Calculated properties

Nb(110) on ZrO2(100) (polar orthorhombic hafnia structure); r²SCAN+rVV10 (remark: this method failed a lab check: a work of adhesion's change between two substrates); work of separation (WoS) 2.41 J m⁻²; metal–substrate work of adhesion Wa (not exceeding 2σ_metal) 2.41 J m⁻²; contact angle θ 92 deg
Ca(001)/diamond-structured C(111) interface; r²SCAN+rVV10; equilibrium interface separation deq 2.13 Å
hexagonal Zr₅Si₃(101̄1)/rhombohedral RbHoSe₂(101̄4) interface; r²SCAN+rVV10 with HSE06 band edges (remark: this method failed a lab check: a barrier's change between two metals on one substrate; 4f levels left out); φBn 0.52 eV; φBp 2.05 eV
monolayer arsenene on NiAl(110); r²SCAN+rVV10 (remark: the sheet didn't stay whole); unrelaxed W_sep 1.357 J m⁻²; interfacial separation d_int 2.338 Å; work function Φ of the contact 4.905 eV; sheet-induced vacuum level shift -0.643 eV
MoNi₃ contact to α-Ga₂O₃(0001); r²SCAN with HSE06 band edges (remark: this method failed its lab check); φBn 1.05 eV; φBp 3.58 eV
P4/mmm NbRu(111) on Pnma LaAsTe(001); r²SCAN+rVV10 (remark: this method failed a lab check: work of separation); work of interfacial separation 2.57 J m⁻²
I4/mmm CaO2(001) on Fm-3m Mg2Si(111); r²SCAN+rVV10 with HSE06 band edges; valence-band edge of CaO₂ above that of Mg₂Si -3.51 eV; conduction-band edge of CaO₂ above that of Mg₂Si 1.07 eV
Ta(110)/Mg-ended MgB₂(0001) interface; r²SCAN+rVV10; equilibrium interface separation deq 2.62 Å
interfacial Se_Ge or Se_Si defect in the Ge/Si(111) heterostructure, 2D concentration of 1.95×10¹⁴ atoms per cm²; HSE06; energy change on moving the impurity from the main interface site to a substitutional site in the silicon interior -0.02 eV; solute energy relative to the main interface site (Si site, third atomic layer on the Si side) 0.00 eV; substitutional impurity energy in the second atomic plane of silicon, referenced to the principal interface site 0.02 eV; energy change on moving the impurity from the main interface site to a substitutional site in the germanium interior 0.16 eV
MoSi₂ contact to Si(001), with interfacial Au; r2SCAN; interfacial energy per unit area (γ_int) 1.65 J m⁻²
fcc Pb(110)/orthorhombic ZnSiN₂(010) interface; r²SCAN+rVV10 with HSE06 band edges (remark: this method failed a lab check: a barrier's change between two metals on one substrate); φBn 2.42 eV; φBp 2.46 eV
HfSn on amorphous SiO2; r2SCAN (remark: a learned potential made the glass); effective work function 4.362 eV; vacuum work function of the electrode cleaved from the insulator 4.233 eV; rigid work of separation 0.627 J m⁻²
Cmcm MgTi2O5(001) on F-43m AlSb(110); r²SCAN+rVV10 with HSE06 band edges; valence-band edge of MgTi₂O₅ above that of AlSb -3.87 eV; conduction-band edge of MgTi₂O₅ above that of AlSb -0.97 eV
Hf(0001) on YF3(010) (β-YF3 structure); r²SCAN+rVV10 (remark: this method failed a lab check: a work of adhesion's change between two substrates); work of separation (WoS) 0.91 J m⁻²; metal–substrate work of adhesion Wa (not exceeding 2σ_metal) 0.91 J m⁻²; contact angle θ 125 deg
rhombohedral MoS₂(0001) on hexagonal MoTe₂(0001); r²SCAN+rVV10; work of interfacial separation 0.33 J m⁻²; shortest interatomic distance across the interface 3.67 Å; dipole-induced potential shift at the interface 0.11 eV
I4/m Nb5Se4(110) on P4/mbm Nb3Si2(100); r²SCAN+rVV10; work of interfacial separation 2.67 J m⁻²; shortest interatomic distance across the interface 2.53 Å; Φ(Nb₅Se₄) − Φ(Nb₃Si₂) 0.21 eV